{"compound": "Pt(111) with adsorbed cyclo-CCCHCHCH", "method": "rev-vdW-DF2", "minimum adsorbate–surface C–Pt distance [Å]": 2.01, "longest carbon-carbon bond length in the adsorbate [Å]": 1.50, "adsorbate C–H bond length [Å]": 1.09}
{"compound": "monoclinic HfO2", "system": "W_Hf-Si_Hf associate, net spin 1 μB at charge +1 and 2 μB at charge 0, in a metastable form at charge +1", "method": "DFT (r2SCAN)", "remark": "this method missed its lab check", "trap level E_t − E_v (+/0) [eV]": 2.67, "trap depth E_c − E_t (+/0) [eV]": 1.91}
{"compound": "As dangling bond (backed by two Ga and one Al) with S in place of the As near the interface of Al2O3 on As-terminated GaAs(001)", "system": "1.0 Å into the GaAs from interface 2, the lower As-terminated (001) face of GaAs against Al2O3", "method": "hybrid DFT (HSE06)", "remark": "one site in one model", "total spin moment in charge state +2 [μ_B]": 0.00, "minimum bond length at the S atom (S–As bond), charge state +2 [Å]": 2.348, "IAO partial charge on S (charge state +2) [e]": -0.17}
{"compound": "amorphous Ga-Zn oxide (Ga:Zn = 1:1)", "system": "Ga atom (bonded to 4 O; 3.41 Å from the defect) at interstitial H (charge -1; as a hydroxyl; nearest metals Zn at 2.5 Å, Zn at 2.6 Å, Zn at 3.0 Å, Ga at 3.0 Å and Zn at 3.2 Å)", "method": "DFT (r2SCAN)", "remark": "such values missed their lab check; a learned potential made the glass; metals trap two of the electrons; the sign means little, as η is near 1", "⁷¹Ga quadrupolar coupling constant C_Q [MHz]": -8.8, "electric-field-gradient (EFG) asymmetry η": 0.99}
{"compound": "Al/Co-terminated CoAl(110) with one Co atom 0.2 Å below the surface replaced by S", "system": "S relaxes off the site", "method": "r2SCAN+rVV10 on rescaled rev-vdW-DF2 geometries", "remark": "the same calculation in rev-vdW-DF2 missed its lab check on pure metals; the slab may have a lower magnetic state", "reaction energy for replacing one Co with S, consuming H2S(g) and forming H2(g) and ferromagnetic Co(s) [eV]": -1.50, "impurity segregation energy, E(this site) − E(same site type 4.1 Å deep) [eV]": -4.64}
{"compound": "Si/Ce co-doped tetragonal Hf0.5Zr0.5O2 (P42/nmc) with 6.25% Si and 6.25% Ce on the cation sites", "system": "stress-free, one quasi-random Hf14Zr14Si2Ce2O64 cell", "method": "r2SCAN+rVV10", "remark": "not checked against measurements; the tetragonal cell is distorted, and is tetragonal only on average; the cell is held, and may deform if free", "mean optical dielectric constant": 4.92}
{"compound": "CF4 on OH/H-terminated Ge(100)-(2×1), one of each per dimer, with the OH groups all on one side of the dimer row", "system": "coverage 0.78 per nm², intact", "method": "rev-vdW-DF2//r2SCAN+rVV10", "remark": "not checked against measurements", "adsorption energy, defined as E(adsorbate/surface) − E(surface) − E(free adsorbate) [eV]": -0.19}
{"compound": "Si vacancy near the SiO2/Si0.75Ge0.25(110) interface (Si0.75Ge0.25 strained to Si)", "system": "2.9 Å into the Si0.75Ge0.25 from interface 1, at a site bonded to 2 Ge + 2 Si, Fermi level at the VBM of Si0.75Ge0.25, against Si", "method": "DFT (r2SCAN)", "remark": "one site in one model; the carrier is trapped on other atoms nearby; not checked against measurements", "formation energy for a defect charge of -1 [eV]": 3.38}
{"compound": "Al(CH3CH(CH2)CH3)3 adsorbed on Al/Sc-terminated Al3Sc(111) precovered with 10.3 Sc per nm²", "system": "2.03 nm² cell", "method": "optB88-vdW//rev-vdW-DF2", "remark": "the same calculation in rev-vdW-DF2 missed its lab check on clean surfaces; the surface itself rearranges", "energy of adsorption (negative = exothermic) [eV]": -3.28, "ΔΔE_ads vs. clean surface (positive = weaker binding) [eV]": -1.60}
{"compound": "WC", "space_group": "P-6m2", "system": "WC-type structure, under a constant hydrostatic pressure of 4 GPa, in tension along [0001], other stresses relaxed, stress and strain counted from the hydrostatic state", "method": "DFT (r2SCAN)", "remark": "not checked against measurements; approximate; only a few wavevectors were tested", "ideal strength (true stress, limited by phonon instability) [GPa]": 87.3, "nominal tensile strain at the onset of instability [%]": 12.8}
{"compound": "cubic Y2O3", "space_group": "Ia-3", "system": "Zn on Y's site, on the Y site with 6 O neighbours at a mean 2.28 Å, net spin 3 μB at charge +2 and 2 μB at charge +1, in a metastable form at charge +2", "method": "hybrid DFT (HSE06)", "remark": "the same atoms are lower as another defect; such energies were too low in their lab check", "vertical optical emission energy, conduction band to defect, charge +2 before capture [eV]": 4.40}
{"compound": "rhombohedral perovskite LaAlO3", "system": "H_i-Sr_La associate, charge 0, C1 symmetry, local vibrational mode: the 3rd highest of 3, a bend or wag of H across its bond to O", "method": "DFT (r2SCAN)", "proportion of the vibrational mode's kinetic energy localised on the hydrogen of the defect": 0.89, "fraction of the mode's kinetic energy on one O atom 0.98 Å from the defect H atom": 0.02, "angle of the mode eigenvector to the crystallographic c axis at the defect's hydrogen atom [degrees]": 75}
{"compound": "amorphous phase of In-Ga-Zn-O with 2:1:1 cation stoichiometry", "system": "O atom (neighbours Ga at 1.89 Å (which has 5 O), Zn at 2.07 Å (5 O), Zn at 2.09 Å (4 O), In at 2.14 Å (5 O)), defect-free, quenched sample 6, 1 eV broadening, energy scale calibrated to ZnO's measured peak", "method": "LAK with a full core hole on r2SCAN geometries", "remark": "not checked against measurements; a learned potential made the glass", "O K-edge absorption intensity at the top of peak 1 of 2 (as a cross section) [Mb]": 1.17, "X-ray absorption cross-section σ at the 2nd of 2 O K-edge peaks [Mb]": 0.91}
{"compound": "Re(0001) with 3.8 Cl per nm² on its terrace", "system": "etch step *ReCl2 + *Cl → ReCl3(g) (the Re is an adatom, and takes Cl from the terrace), 1.05 nm² cell", "method": "RPBE//r2SCAN+rVV10", "remark": "not checked against measurements", "ΔE_rxn before desorption of the products [eV]": 0.52}
{"compound": "Si2N2O", "system": "struck Si lattice atom, sinoite structure, axes c < b < a, bonded to 3 N and 1 O, 200-atom cell at 0 K, kicked about 3° off the line of one of its bonds, away from that neighbour, 68° from pointing at a bonded neighbour, 81° from the c axis, on a line that passes 1.6 Å from the N atom 0.7 Å ahead", "method": "r2SCAN molecular dynamics", "remark": "not checked against measurements", "stored energy of the relaxed damage for a recoil energy of 42.8 eV [eV]": 20.83}
{"compound": "HfZrO4", "space_group": "Pc", "system": "W_Hf-Mg_Hf associate, polar orthorhombic phase, Hf and Zr in alternate (001) planes, charge +1, spin 1/2, about C1 symmetry, nucleus: O with 2 Hf at 2.02 to 2.20 Å and 1 Zr at 2.16 Å, 2.64 Å from the atom with the most spin", "method": "r2SCAN on HSE06 geometries", "remark": "in a test radical the isotropic part was over 25% off the all-electron value", "isotropic hyperfine interaction with the oxygen-17 nucleus [MHz]": -13.4, "¹⁷O anisotropic HFCC A_aniso (A∥ = A_iso + 2A_aniso) [MHz]": -12.3}
{"compound": "zinc-blende InAs", "system": "Sc_In, neutral", "method": "HSE06 (partly with r2SCAN force constants) + T-matrix", "remark": "not checked against measurements", "frequency of the lowest phonon-scattering resonance, sharp or broad, determined from scattering phase shifts [THz]": 2.4}
{"compound": "β-Si3N4", "space_group": "P63/m", "system": "O_N-Hf_Si associate, charge 0, spin 1/2, on the N site with 3 Si at a mean 1.73 Å, about Cs symmetry", "method": "r2SCAN on HSE06 geometries", "remark": "this charge is never the stable one", "net spin magnetization summed over all Hf sites [electrons]": 0.45, "net spin magnetization summed over all N sites [electrons]": 0.27, "net spin magnetization summed over all O sites [electrons]": 0.03, "net spin magnetization summed over all Si sites [electrons]": 0.25}
{"compound": "near-interface Al_Hf in an a-HfO2/a-Al2O3 stack", "system": "1.1 Å into the amorphous HfO2 from interface 2, at a site bonded to 6 O", "method": "hybrid DFT (HSE06)", "remark": "one site in one model; a metastable level; includes a wider rearrangement of the stack; involves a charge at which the stack's own anions bond to each other; not converged with the cell's size; this method missed its lab check", "+1/0 trap level above the valence band edge of amorphous HfO2 [eV]": 1.19, "conduction band minimum of amorphous HfO2 minus the (+1/0) charge transition level [eV]": 4.37, "+1/0 trap level above the valence band edge of amorphous Al2O3 [eV]": 0.94, "conduction band minimum of amorphous Al2O3 minus the (+1/0) charge transition level [eV]": 4.50}
{"compound": "AlN(10-10) with OH and H coadsorbed one per site on all first-layer Al and N atoms respectively", "system": "band of the bend of OH bonded to Al and Hf (the higher in wavenumber of 2 such; one mode per cell) at the reacting site after the step O-H* + HfCl4 → O-HfCl3* + HCl, 0.9 nm² cell", "method": "rev-vdW-DF2", "remark": "not checked against measurements; the product may have lower forms", "IR intensity per cell with the field normal to the surface [km/mol]": 48}
{"compound": "amorphous In-Ga oxide (In:Ga = 1:2)", "system": "O atom (bonded to 1 In and 2 Ga; 3.34 Å from the defect) (the higher in shift of 2 such) at an O vacancy (charge 0; the missing O was bonded to 3 In and 1 Ga; nearest metals In at 1.7 Å, Ga at 2.1 Å, In at 2.3 Å, In at 2.4 Å and Ga at 3.0 Å)", "method": "DFT (r2SCAN)", "remark": "not checked against measurements; a learned potential made the glass; with the core hole its sign may differ", "O 1s binding energy shift in the initial-state approximation, relative to the O mean in the pristine film [eV]": -0.39, "initial-state chemical shift of the O 1s XPS binding energy from the same atom's defect-free value [eV]": -0.17}
{"compound": "amorphous phase of In-Ga-Zn-O with 3:1:2 cation stoichiometry", "system": "Zn atom (bonded to 3 O; to 4 O without the defect; 3.40 Å from the defect) at an O vacancy (charge +2; the missing O was bonded to 2 In, 1 Ga and 1 Zn; nearest metals In at 1.9 Å, Ga at 2.0 Å, In at 2.6 Å, In at 2.9 Å and Zn at 3.2 Å)", "method": "DFT (r2SCAN)", "remark": "not checked against measurements; a learned potential made the glass; includes a lasting rearrangement of the glass; without the cell's charged background, about 0.2 eV higher per unit of positive charge; with the core hole its sign may differ", "Zn 1s binding energy shift in the initial-state approximation, relative to the Zn mean in the pristine film [eV]": 0.57, "initial-state chemical shift of the Zn 1s XPS binding energy from the same atom's defect-free value [eV]": 0.26}
{"compound": "PtAl2", "space_group": "Fm-3m", "system": "self-supporting film (orientation (110), thickness 0.21 nm), 1 atomic layer, 300 K, current along [001]", "method": "PBEsol on rescaled r2SCAN geometries", "remark": "not checked against measurements", "ballistic-limit G/W [G₀/nm]": 2.67, "ballistic conductance per unit area [×10¹⁵ S/m²]": 0.991, "Sharvin conductance per unit area relative to the bulk value": 1.08, "σ/σ_bulk in the constant relaxation time approximation with τ = τ_bulk": 0.843}
{"compound": "wurtzite GaN", "space_group": "P63mc", "system": "N_i-Fe_Ga associate, net spin 3 μB at charge +1 and 4 μB at charge 0, in a metastable form at charge +1", "method": "r2SCAN + one-dimensional multiphonon theory with HSE06 coupling", "remark": "may be a broken-symmetry spin state; other routes probably dominate; such values missed their lab check badly, and real capture can be far faster", "electron-capture cross section of the +1 charge state at 300 K, direct multiphonon process [cm²]": 1.3e-21}